DFT results

Q: What does DFT-r2SCAN give for ordered Cd<sub>0.75</sub>Hg<sub>0.25</sub>S (Amm2) (+0.75% (010) biaxial strain)?
A: The absorption edge at α = 10 μm⁻¹ is 2.562 eV, the reflectance at 589 nm is 19.92 %, the refractive index at 589 nm is 2.577, the optical extinction coefficient at a wavelength of 589 nm is 0.280, the refractive index at 193 nm is 2.150 and the optical extinction coefficient at a wavelength of 193 nm is 1.164.

Q: What does N12 give for ordered MgS<sub>0.25</sub>Se<sub>0.5</sub>Te<sub>0.25</sub> (C2)?
A: The absorption edge at α = 10 μm⁻¹ is 3.850 eV, the reflectance at 589 nm is 17.32 %, the refractive index at 589 nm is 2.426, the optical extinction coefficient at a wavelength of 589 nm is 0.000, the refractive index at 193 nm is 2.139 and the optical extinction coefficient at a wavelength of 193 nm is 1.901.

Q: What does DFT-r2SCAN give for CsKTeF<sub>6</sub> (P312) (under +2.4% shear between [0001] and [11-20])?
A: The absorption edge at α = 10 μm⁻¹ is 4.652 eV, the reflectance at 589 nm is 4.683 %, the refractive index at 589 nm is 1.552, the optical extinction coefficient at a wavelength of 589 nm is 0.000, the refractive index at 193 nm is 1.345 and the optical extinction coefficient at a wavelength of 193 nm is 0.001.

Task: estimate the DFT-PBEsol result for Na<sub>2</sub>LiPSe<sub>4</sub> (I-4).
Answer: absorption edge at α = 10 μm⁻¹ 2.947 eV, reflectance at 589 nm 22.58 %, refractive index at 589 nm 2.808, optical extinction coefficient at a wavelength of 589 nm 0.074, refractive index at 193 nm 1.978 and optical extinction coefficient at a wavelength of 193 nm 1.647

Q: What does mTASK give for indium tin oxide (InSnO<sub>3</sub>) (P-31m)?
A: The absorption edge at α = 10 μm⁻¹ is 3.769 eV, the reflectance at 589 nm is 10.17 %, the refractive index at 589 nm is 1.936, the optical extinction coefficient at a wavelength of 589 nm is 0.000, the refractive index at 193 nm is 1.786 and the optical extinction coefficient at a wavelength of 193 nm is 0.626.

Q: What does DFT-r2SCAN give for calcium aluminum tantalum oxide (Ca<sub>2</sub>AlTaO<sub>6</sub>) (Fm-3m) (keeping the Sr<sub>2</sub>AlTaO<sub>6</sub> lattice)?
A: The absorption edge at α = 10 μm⁻¹ is 4.880 eV, the reflectance at 589 nm is 12.69 %, the refractive index at 589 nm is 2.106, the optical extinction coefficient at a wavelength of 589 nm is 0.000, the refractive index at 193 nm is 2.005 and the optical extinction coefficient at a wavelength of 193 nm is 0.830.

Task: estimate the PBE0 result for Cs<sub>2</sub>AgSbF<sub>6</sub> (Fm-3m) (keeping the Cs<sub>2</sub>KSbF<sub>6</sub> lattice).
Answer: absorption edge at α = 10 μm⁻¹ 4.899 eV, reflectance at 589 nm 5.939 %, refractive index at 589 nm 1.645, optical extinction coefficient at a wavelength of 589 nm 0.000, refractive index at 193 nm 1.775 and optical extinction coefficient at a wavelength of 193 nm 0.763

Q: What does HSEsol give for bismuth selenochloride (P2<sub>1</sub>/m)?
A: The absorption edge at α = 10 μm⁻¹ is 2.957 eV, the reflectance at 589 nm is 28.60 %, the refractive index at 589 nm is 3.299, the optical extinction coefficient at a wavelength of 589 nm is 0.003, the refractive index at 193 nm is 0.604 and the optical extinction coefficient at a wavelength of 193 nm is 2.151.

Task: estimate the r2SCAN-L result for carbon disulfide (Cmce).
Answer: absorption edge at α = 10 μm⁻¹ 3.432 eV, reflectance at 589 nm 14.87 %, refractive index at 589 nm 2.255, optical extinction coefficient at a wavelength of 589 nm 0.000, refractive index at 193 nm 1.399 and optical extinction coefficient at a wavelength of 193 nm 0.061

Task: estimate the DFT-HSE06 result for wurtz-stannite copper zinc silicon sulfide (-0.75% strain applied along the [001] axis).
Answer: absorption edge at α = 10 μm⁻¹ 4.208 eV, reflectance at 589 nm 18.08 %, refractive index at 589 nm 2.479, optical extinction coefficient at a wavelength of 589 nm 0.000, refractive index at 193 nm 2.680 and optical extinction coefficient at a wavelength of 193 nm 1.336

Q: What does DFT-HSE06 give for Ba<sub>2</sub>CdSe<sub>2</sub>F<sub>2</sub> (P-4m2)?
A: The absorption edge at α = 10 μm⁻¹ is 3.888 eV, the reflectance at 589 nm is 13.89 %, the refractive index at 589 nm is 2.188, the optical extinction coefficient at a wavelength of 589 nm is 0.000, the refractive index at 193 nm is 2.210 and the optical extinction coefficient at a wavelength of 193 nm is 1.539.

Task: estimate the TM result for ordered SrZr<sub>0.5</sub>Ti<sub>0.5</sub>O<sub>3</sub> (P4/mmm) (keeping the Ba<sub>2</sub>ZrTiO<sub>6</sub> lattice).
Answer: absorption edge at α = 10 μm⁻¹ 3.091 eV, reflectance at 589 nm 18.49 %, refractive index at 589 nm 2.509, optical extinction coefficient at a wavelength of 589 nm 0.002, refractive index at 193 nm 2.128 and optical extinction coefficient at a wavelength of 193 nm 1.355

Task: estimate the DFT-PBEsol result for antifluorite magnesium germanide (Fm-3m) (+1% strain applied along the [001] axis).
Answer: absorption edge at α = 10 μm⁻¹ 1.681 eV, reflectance at 589 nm 52.55 %, refractive index at 589 nm 5.871, optical extinction coefficient at a wavelength of 589 nm 1.510, refractive index at 193 nm 0.419 and optical extinction coefficient at a wavelength of 193 nm 2.100
Measurements on unstrained Mg2Ge (Fm-3m) find a refractive index of 3.9 (at 550 nm, approximate value).

Q: What does DFT-PBEsol give for YLuTa<sub>2</sub>N<sub>4</sub>O<sub>2</sub> (Fmm2) (keeping the LaLuTa<sub>2</sub>N<sub>4</sub>O<sub>2</sub> lattice)?
A: The absorption edge at α = 10 μm⁻¹ is 1.700 eV, the reflectance at 589 nm is 34.04 %, the refractive index at 589 nm is 3.621, the optical extinction coefficient at a wavelength of 589 nm is 0.778, the refractive index at 193 nm is 2.052 and the optical extinction coefficient at a wavelength of 193 nm is 1.535.

Q: What does DFT-HSE06 give for lutetium niobium vanadium oxide (Lu<sub>2</sub>NbVO<sub>8</sub>) (C2) (at p = 1.5 GPa)?
A: The absorption edge at α = 10 μm⁻¹ is 4.570 eV, the reflectance at 589 nm is 15.72 %, the refractive index at 589 nm is 2.314, the optical extinction coefficient at a wavelength of 589 nm is 0.000, the refractive index at 193 nm is 2.825 and the optical extinction coefficient at a wavelength of 193 nm is 1.051.

Task: estimate the DFT-PBEsol result for MgTe (P63/mmc) (at 4 GPa).
Answer: absorption edge at α = 10 μm⁻¹ 3.191 eV, reflectance at 589 nm 24.99 %, refractive index at 589 nm 2.999, optical extinction coefficient at a wavelength of 589 nm 0.035, refractive index at 193 nm 1.329 and optical extinction coefficient at a wavelength of 193 nm 2.556